First-principles data

With HSE06 hybrid DFT, we obtain for Cs2PuI2Br4 in I4/mmm, #139 a calculated least direct gap of 1.84 eV.